First-principles data

P63/mmc Mg(0001) on P31c Si3N4(10-10)
functional: r²SCAN+rVV10 with HSE06 band edges
remark: this method failed a lab check: a barrier's change between two metals on one substrate
n-type Schottky barrier: 3.83 eV
p-type Schottky barrier: 2.31 eV

Zr3SiC (space group Cmcm)
functional: r²SCAN
magnetic moment per atom: 0.00 μ_B/atom

PtSi(100) on top of Zr3GeO8(101)
functional: r²SCAN+rVV10 with HSE06 band edges
remark: this method failed a lab check: a barrier's change between two metals on one substrate
n-type Schottky barrier: 1.96 eV
p-type Schottky barrier: 3.75 eV

AlZnAsS (space group Pmn21)
functional: r²SCAN
volumetric mass density: 3.91 g/cc
ΔE vs. competing phases: 1 meV atom⁻¹
energy of cohesion: 3.52 eV per atom